DFT results

a free-standing (100) film of 6 cation layers cut from brookite (Pbca) TiO2, indexed on a 9.2 × 5.4 × 5.1 Å cell, with 1 HF taken up on each face per 28 Å² cell
functional: HSE06 on r²SCAN+rVV10 geometries
remark: not checked against measurements; sensitive to the arrangement of H; the k-mesh can miss a band edge
EA (bulk band edge, mean of both faces): 5.12 eV

T-phase (P42/nmc) Hf0.5Zr0.5O2 (110) film with 4 layers of metal ions and vacuum on both sides, indexed on a 3.6 × 3.6 × 5.2 Å cell, Hf and Zr in alternate planes, in-plane lattice relaxed, with areas as cut, bare, held to its symmetry
functional: HSE06 on r²SCAN+rVV10 geometries
remark: not checked against measurements; keeps its phase only while its symmetry is held; the k-mesh can miss a band edge
EA (bulk band edge, mean of both faces): 3.18 eV

vacuum-separated HfO2 (011) slab containing 8 cation layers and constructed from the monoclinic structure (space group P21/c), under +3% biaxial strain, clean surfaces
functional: HSE06 on r²SCAN+rVV10 geometries
remark: not checked against measurements; the k-mesh can miss a band edge
EA (bulk band edge, mean of both faces): 1.31 eV

free-standing (0001) film of 4 cation layers cut from hexagonal (P-3m1) La2O3, +2% biaxially strained bare slab, indexed to a 3.9 × 3.9 × 6.1 Å cell
functional: r²SCAN+rVV10
remark: not checked against measurements; the k-mesh can miss a band edge
EA (bulk band edge, mean of both faces): 1.17 eV